Calculated properties

DD-r2SCAN gives a Sn substitutional on La (Sn_La) in hexagonal La2O3 [#164] (N↑ − N↓ equivalent to 1 μB at q = 0 and 0 μB at q = -1) (remark: one charge is never the lowest (negative U)) an ε(0/-) − Ev of 3.24 eV and an Ec − ε(0/-) of 2.79 eV. HSE06 on r2SCAN+rVV10 geometries gives layered hexagonal phase of AlN containing zinc at 4.17% and germanium at 4.17% of the cation sites, constrained to stay flat (unstressed, disorder represented by a single Al44Zn2Ge2N48 quasirandom cell) (remark: not checked against measurements) a valence-band-edge shift from the wurtzite phase, referenced to the anions of 0.86 eV and a CBM relative to wurtzite CBM (aligned at the anions) of 0.02 eV. LAK ΔSCF on r2SCAN geometries gives a Zr atom (bonded to 4 O at 2.02 to 2.17 Å and 1 N at 2.22 Å; 2.0 Å from the defect's centre; 2.3 Å into the monoclinic ZrO2(010) from the electrode's outer plane) at an O vacancy (2.0 Å into the monoclinic ZrO2(010) from the electrode's outer plane) in a stack of metal-insulator-metal stack of monoclinic (010) ZrO2 with (001) TiN electrodes (remark: atoms' shifts narrowly missed their lab check; one small model of the interface; the stack has a lower, rebuilt form; the stack's own moments are left out; without the defect, a final state screened by an electron from the metal, up to 1 eV under the poorly screened one; a final state screened by an electron from the metal, up to 1 eV under the poorly screened one) a Zr 3d core-level shift (CLS) referenced to the same atom in the defect-free cell of -0.32 eV. optB88-vdW//rev-vdW-DF2 predicts that atomic H adsorbed on Al/Cu-terminated η2-CuAl(001) (axes b < c < a) (remark: the same calculation in rev-vdW-DF2 missed its lab check) has a formation energy relative to H2(g) of -0.26 eV.